Q: What does r²SCAN+rVV10 give for potassium lanthanum sulfide [R-3m]?
A: The C11 is 88.8 GPa, the C12 is 26.8 GPa, the C13 is 24.9 GPa, the C33 is 58.3 GPa, the C44 is 25.4 GPa and the C14 is 8.1 GPa.